DFT results

We ran HSE06 on Hf1 Li3 Se6 Zr2 in No. 162 and found that its density of electronic states g(E) within roughly 0.4 eV on either side of the Fermi level is 0.331 states/eV per atom, its polycrystalline shear modulus in the Voigt-Reuss-Hill approximation is 38.88 GPa, its Hill Young's modulus EH is 95.02 GPa, its Γ-point frequency of the computational cell's topmost phonon branch is 320.2 1/cm, its formation energy referenced to the P-3m1 phases of LiZrSe2 and LiHfSe2 is -1.983 meV atom⁻¹ and its ν_VRH is 0.222.

We ran BLYP on Mn7 S3 Te4 in No. 44 (cell parameters taken from Zn7S3Te4) and found that its density of electronic states g(E) within roughly 0.4 eV on either side of the Fermi level is 0.779 states/eV per atom, its spin polarization P close to the Fermi level is -35.90 % and its highest spin moment of any atom is 4.277 μB.

When N6 Ti4 V1 Zr1 in No. 146 is calculated with r²SCAN+SOC, the density of electronic states g(E) within roughly 0.4 eV on either side of the Fermi level is 0.432 states/eV per atom.

When HfNi2B2 in Fmmm is calculated with HSE12s, the density of electronic states g(E) within roughly 0.4 eV on either side of the Fermi level is 0.358 states/eV per atom.

We ran PBEsol on Mo1 Ta2 W3 in No. 38 and found that its density of electronic states g(E) within roughly 0.4 eV on either side of the Fermi level is 0.459 states/eV per atom, its polycrystalline shear modulus in the Voigt-Reuss-Hill approximation is 123.3 GPa, its Hill Young's modulus EH is 322.2 GPa, its Γ-point frequency of the computational cell's topmost phonon branch is 239.0 1/cm, its formation energy referenced to the Cmmm phases of W5Mo and Ta5Mo is -92.36 meV atom⁻¹ and its ν_VRH is 0.306.

We ran r²SCAN on Ag2 Be1 Sn1 Te4 in No. 121 and found that its density of electronic states g(E) within roughly 0.4 eV on either side of the Fermi level is 0.186 states/eV per atom and its Γ-point frequency of the computational cell's topmost phonon branch is 441.4 1/cm.

When In3Ga3N4Sb2 in P3m1 is calculated with LDA, the density of electronic states g(E) within roughly 0.4 eV on either side of the Fermi level is 0.217 states/eV per atom.

When zinc telluride in No. 194 is calculated with AM05, the density of electronic states g(E) within roughly 0.4 eV on either side of the Fermi level is 0.323 states/eV per atom.